First-principles data

Crystal & Space group & System & Theory & Result \\
\hline
Ca$_3$TiMn$_2$O$_9$ & P$\bar{3}$m1, trigonal & - & r2SCAN meta-GGA & net spin moment 0.00 μB per atom \\
ZrWGa$_6$ & C2/m, monoclinic & (010) plane strained biaxially by -2% & vdW-DF-cx & N(E) within ~0.2 eV of E$_F$ 0.410 states/eV per atom \\